Q: What does r2SCAN give for NbNaO2 in P63/mmc?
A: The ΔEf is -2.5 eV/atom.

Q: What does r2SCAN give for Ti4ScN in C2/c?
A: The V/N is 16 Å³/atom.

Task: estimate the r2SCAN result for HgMgS2 in P-4m2.
Answer: r2SCAN electronic dielectric constant 5.62

Q: What does r2SCAN give for AlCd2BiO6 in P21/c?
A: The modulus of rigidity (G) is 81 GPa and the Young's modulus E is 212 GPa.

Task: estimate the r2SCAN result for the dilute limit of Sr doping in TaTi2C3 in Pnma.
Answer: E_sol(Sr) 4.97 eV, strontium solution energy E_sol at saturation 5.25 eV and misfit volume of Sr 13.0 Å^3

Measurements on ZnAg2GeS4 (phase not stated) find a band gap of 2.5 eV (powder). Measurements on ZnAg2GeS4 (tetragonal) find a density of 4.6799 g/cm³ (calculated from X-ray cell). Measurements on ZnAg2GeS4 (tetragonal, I-42m) find a band gap of 2.5 eV.
Task: estimate the HSE06 result for wurtzite-stannite ZnAg2GeS4.
Answer: calculated direct band gap 1.89 eV, calculated band gap with SOC 1.89 eV, theoretical density 4.59 g/cc and ΔE vs. competing phases 12 meV per atom

Task: estimate the the study of doping limits (r2SCAN, against HSE06's band edges) result for magnesium orthovanadate in R-3m.
Answer: n-type Fermi-level pinning position below the conduction band edge 0.51 eV and p-type pinning level E_pin − E_VBM 2.44 eV

Q: What does PET-MAD, on structures that it relaxed and DFT didn't give for rock-salt niobium carbide(100) surface in Fm-3m (remark: on (100), O next to Nb, H to C)?
A: The co-adsorption energy of neighbouring H2O fragments from a machine-learning interatomic potential at its own optimised geometries is -0.23 eV.